Task: estimate the HSE06 (partly with r²SCAN force constants) + T-matrix and Boltzmann transport result for B-site Zn in boron nitride in F-43m (net charge -1 per defect, number density 1 x 10^20/cm^3, scattering by free charge carriers excluded) (remark: the same calculation in r2SCAN missed its lab check on dopants that give free carriers).
Answer: mean phonon-defect scattering rate at 3 THz (mass perturbation only) 0.50 ns⁻¹, mean phonon-defect scattering rate at 4 THz (mass perturbation only) 1.9 ns⁻¹, mean phonon-defect scattering rate at 6 THz (mass perturbation only) 20 ns⁻¹, mean phonon-defect scattering rate at 8 THz (mass perturbation only) 240 ns⁻¹, mean phonon-defect scattering rate at 12 THz (mass perturbation only) 130 ns⁻¹ and mean phonon-defect scattering rate at 16 THz (mass perturbation only) 67 ns⁻¹

Q: What does PBEsol (partly with r²SCAN force constants) + T-matrix and Boltzmann transport give for F on O's site in rutile GeO2 in P42/mnm (charge +1, no free-carrier scattering, 1e20 defects/cm³) (remark: the same calculation in r2SCAN missed its lab check on dopants that give free carriers)?
A: The mean phonon-defect scattering rate at 1.5 THz (mass perturbation only) is 0.00032 ns⁻¹, the mean phonon-defect scattering rate at 2 THz (mass perturbation only) is 0.00099 ns⁻¹, the mean phonon-defect scattering rate at 3 THz (mass perturbation only) is 0.0047 ns⁻¹, the mean phonon-defect scattering rate at 4 THz (mass perturbation only) is 0.013 ns⁻¹, the mean phonon-defect scattering rate at 6 THz (mass perturbation only) is 0.30 ns⁻¹ and the mean phonon-defect scattering rate at 8 THz (mass perturbation only) is 3.9 ns⁻¹.

Q: What does r²SCAN + T-matrix and Boltzmann transport give for the point defect Nb(Ga) in gallium arsenide (GaAs) (neutral defect with 2 unpaired electrons, concentration 1 × 10²⁰ cm⁻³) (remark: this method missed its lab check; leaves out scattering by the defect's spin or reorientation)?
A: The mean phonon-defect scattering rate at 0.5 THz (mass perturbation only) is 0.0012 ns⁻¹, the mean phonon-defect scattering rate at 1 THz (mass perturbation only) is 0.026 ns⁻¹, the mean phonon-defect scattering rate at 1.5 THz (mass perturbation only) is 0.24 ns⁻¹, the mean phonon-defect scattering rate at 2 THz (mass perturbation only) is 2.3 ns⁻¹, the mean phonon-defect scattering rate at 3 THz (mass perturbation only) is 3.4 ns⁻¹ and the mean phonon-defect scattering rate at 4 THz (mass perturbation only) is 0.63 ns⁻¹.

Task: estimate the r²SCAN + T-matrix and Boltzmann transport result for the point defect Sc(Sn) in cassiterite (tin dioxide) (N_defect = 1e20 cm^-3, charge state -1, free-carrier scattering omitted) (remark: this method missed its lab check on dopants that give free carriers).
Answer: mean phonon-defect scattering rate at 1.5 THz (mass perturbation only) 0.29 ns⁻¹, mean phonon-defect scattering rate at 2 THz (mass perturbation only) 0.95 ns⁻¹, mean phonon-defect scattering rate at 3 THz (mass perturbation only) 5.7 ns⁻¹, mean phonon-defect scattering rate at 4 THz (mass perturbation only) 24 ns⁻¹, mean phonon-defect scattering rate at 6 THz (mass perturbation only) 50 ns⁻¹ and mean phonon-defect scattering rate at 8 THz (mass perturbation only) 40 ns⁻¹

Q: What does PBEsol (partly with r²SCAN force constants) + T-matrix and Boltzmann transport give for the point defect Li(C) in cubic carbon (C) in #227 (net charge +1, 2 unpaired e⁻, Li relaxes away from the ideal site, 1E20 defects/cc, no scattering by free electrons or holes) (remark: the same calculation in r2SCAN missed its lab check on dopants that give free carriers; leaves out scattering by the defect's spin or reorientation; from a small supercell, whose images affect the defect strongly; rough, as a distortion around the defect is nearly unstable)?
A: The mean phonon-defect scattering rate at 4 THz (mass perturbation only) is 0.0078 ns⁻¹, the mean phonon-defect scattering rate at 6 THz (mass perturbation only) is 0.040 ns⁻¹, the mean phonon-defect scattering rate at 8 THz (mass perturbation only) is 0.13 ns⁻¹, the mean phonon-defect scattering rate at 12 THz (mass perturbation only) is 0.71 ns⁻¹, the mean phonon-defect scattering rate at 16 THz (mass perturbation only) is 3.2 ns⁻¹ and the mean phonon-defect scattering rate at 24 THz (mass perturbation only) is 14 ns⁻¹.

Q: What does r²SCAN + T-matrix and Boltzmann transport give for the point defect C(N) in β-silicon nitride in #176 (threefold-axis N site (2c), charge state 0, 1 unpaired spin, defect density 1 × 10^20 cm^-3) (remark: this method missed its lab check; leaves out scattering by the defect's spin or reorientation; this method makes the pure crystal's conductivity far too high)?
A: The mean phonon-defect scattering rate at 2 THz (mass perturbation only) is 0.00063 ns⁻¹, the mean phonon-defect scattering rate at 3 THz (mass perturbation only) is 0.0043 ns⁻¹, the mean phonon-defect scattering rate at 4 THz (mass perturbation only) is 0.0088 ns⁻¹, the mean phonon-defect scattering rate at 6 THz (mass perturbation only) is 0.064 ns⁻¹, the mean phonon-defect scattering rate at 8 THz (mass perturbation only) is 0.34 ns⁻¹ and the mean phonon-defect scattering rate at 12 THz (mass perturbation only) is 2.9 ns⁻¹.

Task: estimate the PBEsol (partly with r²SCAN force constants) + T-matrix and Boltzmann transport result for the point defect Mo(Al) in aluminum nitride (AlN) (N_defect = 1e20 cm^-3, charge state +3, free-carrier scattering omitted) (remark: the same calculation in r2SCAN missed its lab check on dopants that give free carriers; from a small supercell, whose images affect the defect strongly).
Answer: mean phonon-defect scattering rate at 2 THz (mass perturbation only) 1.2 ns⁻¹, mean phonon-defect scattering rate at 3 THz (mass perturbation only) 9.4 ns⁻¹, mean phonon-defect scattering rate at 4 THz (mass perturbation only) 69 ns⁻¹, mean phonon-defect scattering rate at 6 THz (mass perturbation only) 140 ns⁻¹, mean phonon-defect scattering rate at 8 THz (mass perturbation only) 64 ns⁻¹ and mean phonon-defect scattering rate at 12 THz (mass perturbation only) 60 ns⁻¹

Task: estimate the r²SCAN + T-matrix and Boltzmann transport result for the point defect Si(Zn) in rhombohedral indium gallium zinc oxide (ZnInGaO₄) in #160 (ordered structure, +2 charge state, defect concentration 1×10²⁰ cm⁻³, electron-phonon scattering neglected) (remark: this method missed its lab check on dopants that give free carriers; the real, disordered material conducts heat much less well).
Answer: mean phonon-defect scattering rate at 0.5 THz (mass perturbation only) 0.0016 ns⁻¹, mean phonon-defect scattering rate at 1 THz (mass perturbation only) 0.027 ns⁻¹, mean phonon-defect scattering rate at 1.5 THz (mass perturbation only) 0.14 ns⁻¹, mean phonon-defect scattering rate at 2 THz (mass perturbation only) 0.52 ns⁻¹, mean phonon-defect scattering rate at 3 THz (mass perturbation only) 6.2 ns⁻¹ and mean phonon-defect scattering rate at 4 THz (mass perturbation only) 17 ns⁻¹

Q: What does r²SCAN + T-matrix and Boltzmann transport give for the point defect B(Ga) in gallium phosphide (GaP) (electrically neutral, 1x10^20 defects/cc) (remark: this method missed its lab check)?
A: The mean phonon-defect scattering rate at 0.5 THz (mass perturbation only) is 0.0064 ns⁻¹, the mean phonon-defect scattering rate at 1 THz (mass perturbation only) is 0.10 ns⁻¹, the mean phonon-defect scattering rate at 1.5 THz (mass perturbation only) is 0.56 ns⁻¹, the mean phonon-defect scattering rate at 2 THz (mass perturbation only) is 2.0 ns⁻¹ and the mean phonon-defect scattering rate at 3 THz (mass perturbation only) is 15 ns⁻¹.

Q: What does HSE06 (partly with r²SCAN force constants) + T-matrix and Boltzmann transport give for the point defect Cr(Si) in 3C-silicon carbide in #216 (neutral defect with 2 unpaired electrons, concentration 1 × 10²⁰ cm⁻³) (remark: the same calculation in r2SCAN missed its lab check; leaves out scattering by the defect's spin or reorientation; from a small supercell, whose images affect the defect strongly)?
A: The mean phonon-defect scattering rate at 2 THz (mass perturbation only) is 0.051 ns⁻¹, the mean phonon-defect scattering rate at 3 THz (mass perturbation only) is 0.30 ns⁻¹, the mean phonon-defect scattering rate at 4 THz (mass perturbation only) is 1.2 ns⁻¹, the mean phonon-defect scattering rate at 6 THz (mass perturbation only) is 14 ns⁻¹, the mean phonon-defect scattering rate at 8 THz (mass perturbation only) is 77 ns⁻¹ and the mean phonon-defect scattering rate at 12 THz (mass perturbation only) is 37 ns⁻¹.

Task: estimate the HSE06 (partly with r²SCAN force constants) + T-matrix and Boltzmann transport result for the point defect F(N) in gallium nitride (GaN) (neutral, off-site F, vacancy–interstitial-like, defect concentration 1×10²⁰ cm⁻³) (remark: the same calculation in r2SCAN missed its lab check; rough, as an atom is too loosely held to be harmonic).
Answer: mean phonon-defect scattering rate at 1 THz (mass perturbation only) 0.00021 ns⁻¹, mean phonon-defect scattering rate at 1.5 THz (mass perturbation only) 0.0011 ns⁻¹, mean phonon-defect scattering rate at 2 THz (mass perturbation only) 0.0033 ns⁻¹, mean phonon-defect scattering rate at 3 THz (mass perturbation only) 0.017 ns⁻¹, mean phonon-defect scattering rate at 4 THz (mass perturbation only) 0.063 ns⁻¹ and mean phonon-defect scattering rate at 6 THz (mass perturbation only) 0.10 ns⁻¹

Task: estimate the PBEsol (partly with r²SCAN force constants) + T-matrix and Boltzmann transport result for the point defect Be(Si) in silicon (Si) (N_defect = 1e20 cm^-3, charge state -2, free-carrier scattering omitted) (remark: the same calculation in r2SCAN missed its lab check on dopants that give free carriers).
Answer: mean phonon-defect scattering rate at 1 THz (mass perturbation only) 0.014 ns⁻¹, mean phonon-defect scattering rate at 1.5 THz (mass perturbation only) 0.075 ns⁻¹, mean phonon-defect scattering rate at 2 THz (mass perturbation only) 0.25 ns⁻¹, mean phonon-defect scattering rate at 3 THz (mass perturbation only) 2.3 ns⁻¹, mean phonon-defect scattering rate at 4 THz (mass perturbation only) 12 ns⁻¹ and mean phonon-defect scattering rate at 6 THz (mass perturbation only) 42 ns⁻¹

Q: What does r²SCAN + T-matrix and Boltzmann transport give for the point defect Sn(Sb) in aluminum antimonide (AlSb) (N_defect = 1e20 cm^-3, charge state -1, free-carrier scattering omitted) (remark: this method missed its lab check on dopants that give free carriers; the change in the bonds probably reaches beyond the atoms calculated)?
A: The mean phonon-defect scattering rate at 0.5 THz (mass perturbation only) is 4.3e-05 ns⁻¹, the mean phonon-defect scattering rate at 1 THz (mass perturbation only) is 0.00089 ns⁻¹, the mean phonon-defect scattering rate at 1.5 THz (mass perturbation only) is 0.0095 ns⁻¹, the mean phonon-defect scattering rate at 2 THz (mass perturbation only) is 0.054 ns⁻¹ and the mean phonon-defect scattering rate at 3 THz (mass perturbation only) is 0.085 ns⁻¹.

Q: What does HSE06 (partly with r²SCAN force constants) + T-matrix and Boltzmann transport give for the point defect Mn(In) in indium phosphide (InP) (q = -1, S = 5/2, without phonon–carrier scattering, n_def = 1×10²⁰ cm⁻³) (remark: the same calculation in r2SCAN missed its lab check on dopants that give free carriers; leaves out scattering by the defect's spin or reorientation; the change in the bonds probably reaches beyond the atoms calculated)?
A: The mean phonon-defect scattering rate at 0.5 THz (mass perturbation only) is 0.012 ns⁻¹, the mean phonon-defect scattering rate at 1 THz (mass perturbation only) is 0.23 ns⁻¹, the mean phonon-defect scattering rate at 1.5 THz (mass perturbation only) is 1.7 ns⁻¹, the mean phonon-defect scattering rate at 2 THz (mass perturbation only) is 9.5 ns⁻¹ and the mean phonon-defect scattering rate at 3 THz (mass perturbation only) is 57 ns⁻¹.

Q: What does PBEsol (partly with r²SCAN force constants) + T-matrix and Boltzmann transport give for the point defect B(Mg) in magnesium oxide (MgO) (1×10²⁰ cm⁻³ defects in the +1 charge state, B displaced from the lattice site on relaxation, without phonon–carrier scattering) (remark: the same calculation in r2SCAN missed its lab check on dopants that give free carriers)?
A: The mean phonon-defect scattering rate at 2 THz (mass perturbation only) is 0.029 ns⁻¹, the mean phonon-defect scattering rate at 3 THz (mass perturbation only) is 0.15 ns⁻¹, the mean phonon-defect scattering rate at 4 THz (mass perturbation only) is 0.47 ns⁻¹, the mean phonon-defect scattering rate at 6 THz (mass perturbation only) is 2.4 ns⁻¹, the mean phonon-defect scattering rate at 8 THz (mass perturbation only) is 11 ns⁻¹ and the mean phonon-defect scattering rate at 12 THz (mass perturbation only) is 14 ns⁻¹.

Q: What does PBEsol (partly with r²SCAN force constants) + T-matrix and Boltzmann transport give for As on Ga's site in beta-Ga2O3 in C2/m (octahedral Ga site, charge +2, no free-carrier scattering, 1e20 defects/cm³) (remark: the same calculation in r2SCAN missed its lab check on dopants that give free carriers)?
A: The mean phonon-defect scattering rate at 1.5 THz (mass perturbation only) is 0.0029 ns⁻¹, the mean phonon-defect scattering rate at 2 THz (mass perturbation only) is 0.012 ns⁻¹, the mean phonon-defect scattering rate at 3 THz (mass perturbation only) is 0.065 ns⁻¹, the mean phonon-defect scattering rate at 4 THz (mass perturbation only) is 0.45 ns⁻¹ and the mean phonon-defect scattering rate at 6 THz (mass perturbation only) is 0.33 ns⁻¹.